Simulation summary

We ran r²SCAN on Fe4IrAl5 [P4/mmm] (remark: doubtful: it relaxed to a cell whose proportions differ from the given one's by over 8%) and found that its elastic constant C44 is 96.19 GPa and its largest spin moment on one atom is 2.030 μB. When the point defect V_Cr× in tetragonal CrRh2Sn [I4/mmm] (calculated in a cell of 32 atoms) is calculated with PBEsol+DMFT, the largest lasting moment of a d shell in the paramagnet is 3.472 μB and the largest instantaneous moment of a d shell is 3.716 μB. When tetragonal La2Ni4AgSb3 [P-4m2] is calculated with r²SCAN, the computed band gap is 0.00 eV. We ran OFR2 on the point defect Cu_Zn× in hexagonal Hf3Cu2Zn3 [P-62m] (calculated in a cell of 24 atoms) and found that its density of states within about 0.4 eV of the Fermi level is 0.763 states/eV per atom.